With r2SCAN meta-GGA, we obtain for WMoSi$_{4}$ (P4/mmm) a formation energy of -0.39 eV atom⁻¹.

Calculations on Sc$_{4}$TiMn$_{2}$Ni (R$\bar{3}$m) with r2SCAN meta-GGA yield a formation energy of -0.17 eV atom⁻¹.

With r2SCAN meta-GGA, we obtain for W4B (C2/m) a formation energy of 0.01 eV atom⁻¹.

With r2SCAN meta-GGA, we obtain for Ti2NbSb (P42/mmc) a formation energy of -0.39 eV atom⁻¹.

Calculations on Ca$_{2}$GaSnN$_{3}$ (Cmc2$_{1}$) with r2SCAN meta-GGA yield a formation energy of -0.69 eV atom⁻¹.

With r2SCAN+rVV10, we obtain for CrFe$_{3}$As$_{3}$ (Pnma) a formation energy of -0.11 eV atom⁻¹.

With r2SCAN+rVV10, we obtain for Zn$_{2}$Nb$_{2}$Te$_{5}$ (P1) a formation energy of -0.49 eV atom⁻¹.

Calculations on Rb$_{6}$Ba$_{2}$CaI$_{12}$ (R$\bar{3}$) with r2SCAN meta-GGA yield a formation energy of -1.83 eV atom⁻¹.